Within r2SCAN+rVV10, the reaction OH* + H* → O* + H2(g) (elimination from an adsorbed fragment; the group's H leaves with the other site's H) at two neighbouring top atoms (In-OH and In-H) on InN(0001) surface with spectator H adatoms away from the reaction site (0.75 ML H coverage, 1.30 nm² surface cell) (remark: not checked against measurements; the surface rearranged as it relaxed) is found to have a net reaction energy to the desorbed, separated products of 1.07 eV, a reaction energy to the adsorbed products, before desorption of 0.93 eV and a desorption energy of the volatile product of 0.13 eV.

the reaction Al(CH3)2Cl* → Al(CH3)2* + Cl* on Al/Ru-terminated RuAl(110) was studied in optB88-vdW//rev-vdW-DF2 (remark: this method puts whole depositions too far uphill), where its Δ_rE for separately adsorbed species equals -0.02 eV.

Within r2SCAN+rVV10//rev-vdW-DF2, the surface step SiI₃OC(CH₃)(CHC(CH₃)(O))* → SiI₂OC(CH₃)(CHC(CH₃)(O))* + I* on the Co/Si-terminated CoSi₂(110) surface (remark: not checked against measurements; a lower, chelated state may have been missed) is found to have a Δ_rE for separately adsorbed species of -1.60 eV.

Within RPBE//rev-vdW-DF2, the loss of one H atom from adsorbed CH₃C(CH)(CH₃)NH₂ to the W(110) surface, leaving CH₃C(C)(CH₃)NH₂* and H* (remark: not checked against measurements) is found to have a Δ_rE for separately adsorbed species of -0.77 eV.

the surface reaction Al(CH₃)₃Cl* + ZrCl₃* → Al(CH₃)₂Cl* + Zr(CH₃)Cl₃* on Al-terminated D0_23-ZrAl₃(110) was studied in r2SCAN+rVV10//rev-vdW-DF2 (remark: this method puts whole depositions too far uphill), where its Δ_rE for separately adsorbed species equals -1.36 eV.

Within HSE06-D3(BJ)//r2SCAN+rVV10, the etch step (*C)3Si• + Cl2(g) → (*C)3SiCl + Cl(g) (the dangling bond taking Cl from Cl2) on 4H-SiC(0001) with a monolayer of H (one on each outermost Si atom) (0.98 nm² supercell) (remark: not checked against measurements; on the hexagonally stacked one of this polytype's two terraces; without the halogen atom's spin-orbit coupling) is found to have an energy of the separated products relative to the separated reactants of -2.34 eV.

Within ωB97M-V//r2SCAN+rVV10, the reaction O-H* + Ni(acac)2 → O-Ni(acac)* + Hacac (first ligand exchange) on hydroxylated α-Al₂O₃(0001) surface (15.3 bridging OH nm⁻²) (surface cell area 1.37 nm²) (remark: not checked against measurements) is found to have an overall reaction energy, from separated reactants to separated products of -0.12 eV, an energy change from the separated reactants to the separated products, at the energetically preferred site found of -0.32 eV, a ΔE_rxn from the separated reactants to the adsorbed products, prior to desorption of -1.35 eV and a desorption energy of the volatile product of 1.23 eV.

Within rev-vdW-DF2, the reaction Ni(EtCp)* → Ni* + (EtCp)* on Al-terminated Ni2Al3(10-11) (remark: this method puts whole depositions too far uphill) is found to have a Δ_rE for separately adsorbed species of 0.73 eV.

Within optB88-vdW//rev-vdW-DF2, the reaction Sc(Me-amd)Cp2* + H* → ScCp2* + HMe-amd* on Sc/Si-terminated ScSi(010) (axes c < a < b) (HMe-amd: N,N'-dimethylacetamidine, Me-amd: N,N'-dimethylacetamidinate) (remark: this method puts whole depositions too far uphill; an adsorbate's ring lies on the surface, and has nearly left its metal) is found to have a Δ_rE for separately adsorbed species of 1.23 eV.

The reaction Hf-O + H2S → Hf-SH + H-O of one molecule with one Hf-O bond in amorphous HfSiO4 (at one 2 Å bond picked for a low transition state, with the attacked Hf bonded to 6 O, and the leaving O to 1 Si and 1 Hf at an angle of 164° to the bond) was studied in r2SCAN on r2SCAN+rVV10 geometries (remark: the same calculation in r2SCAN+rVV10 missed its lab check on reaction energies; a learned potential made the glass; other bonds change too; the search is unsure in glasses with a metal; the attacked bond doesn't fully break), where its ΔE_r with respect to the isolated gas molecule and the empty glass host (exothermic if < 0) equals -0.23 eV.

the reaction Al(N(CH3)2)* → Al* + N(CH3)2* on Al/Cu-terminated θ-CuAl2(101) was studied in optB88-vdW//rev-vdW-DF2 (remark: this method puts whole depositions too far uphill), where its Δ_rE for separately adsorbed species equals -0.01 eV.

Ir(CH₂CHCH₂)* → Ir* + CH₂CHCH₂* on the Ir(100) surface was studied in RPBE//rev-vdW-DF2 (remark: this method puts whole depositions too far uphill), where its Δ_rE for separately adsorbed species equals 0.04 eV.

Within optB88-vdW//rev-vdW-DF2, CH₃CHCH₃* → CH₃CCH₃* + H* on Al/Cu-terminated η2-CuAl(001) (axes b < c < a) (remark: not checked against measurements) is found to have a Δ_rE for separately adsorbed species of 0.57 eV.

Within RPBE//r2SCAN+rVV10, the etch step (*N)2(*NH)SiF + HF(g) + NH3(g) → (*N)2SiF2···*NH2 + NH3(g) (HF adding across the Si-N back bond (to *NH), with NH3 as the proton's relay) on a-Si₃N₄ with coverages of 4.3 nm⁻² for F and 4.3 nm⁻² for NH (Si centre, starting bond lengths Si–F 1.59 Å, Si–N 1.69, 1.80 and 1.84 Å, surface area per cell 1.16 nm²) (remark: not checked against measurements; its edge-sharing tetrahedra may be unusually reactive; one patch of a glass that a learned potential made; one site of one small amorphous model; other bonds change too; the surface is metastable, as it has a lower form) is found to have an energy of the separated products relative to the separated reactants of -2.61 eV, a ΔE (separated reactants → adsorbed products) of -2.87 eV and an E_des of the gaseous product of 0.25 eV.

The reaction Si-O + H2 → Si-H + H-O of one molecule with one Si-O bond in a-Si₄O₅N₂ (one site chosen for a low TS energy: bond length 1.69 Å, Si under attack bound to 3 N and 1 O, departing O bound to 2 Si, ∠Si–O–Si = 94°) was studied in PBE0-D3(BJ) on r2SCAN+rVV10 geometries (remark: the same calculation in r2SCAN+rVV10 missed its lab check on reaction energies; a learned potential made the glass), where its ΔE_r with respect to the isolated gas molecule and the empty glass host (exothermic if < 0) equals -0.10 eV.

the loss of one H atom from adsorbed NH₃ to the Rh(211) surface, leaving NH₂* and H*, at a NH precoverage of 9.4 per nm² (1.07 nm² surface supercell) was studied in rev-vdW-DF2 (remark: not checked against measurements), where its Δ_rE for separately adsorbed species equals 0.05 eV.